Task: estimate the DFT (PBEsol) result for TaSiC2 (P6_3mc) (P3m1 chemical order, 50% hetero-pairs) (remark: doubtful: the average over energy may be far from the value at the Fermi level itself, and can even change the other way).
Answer: mean density of states in a window of roughly ±0.4 eV centred on EF 0.351 states/eV per atom

Task: estimate the DFT-LDA result for Sr2CP2Cl2 (C2/m) (-2% (001) biaxial strain).
Answer: electron effective mass m* 1.36 m₀

Q: What does DFT (PBE) give for disodium disilicate (P4/mmm) (+1% biaxial strain parallel to (100), zero out-of-plane strain)?
A: The strain energy Es is 1.173 meV atom⁻¹ and the mean in-plane stress (negative in compression) is 2.233 GPa.

Task: estimate the DFT (PBEsol) result for alpha-NaS (P-62m) (+1% uniaxial strain along [11-20]).
Answer: mean transverse strain ε_trans -0.246 %

Q: What does DFT (PBE) give for a sheet of SnTeSe?
A: The electron work function is 5.11 eV.

Q: What does PET-MAD-S 1.6 (machine-learned potential) give for ScTaInC (P-3m1) (P3m1 chemical order, 0% hetero-pairs)?
A: The energy measured from that of the P-6m2 ordering with an unlike-pair fraction of 33% is 49.34 meV atom⁻¹.

Task: estimate the DFT-LDA result for PdGe2 (Cmce) (remark: doubtful: it includes the strain energy of another functional's geometry).
Answer: formation energy from the elements -0.28 eV/atom

Q: What does DFT (PBEsol) give for cubic LaAlO3 (Pm-3m) (+1% biaxial strain in the (001) plane, other dimensions held)?
A: The mean NN distance is 2.050 angstrom, the shortest Al nearest-neighbour distance is 1.884 angstrom and the longest center-to-vertex distance in the Al coordination polyhedron is 1.902 angstrom.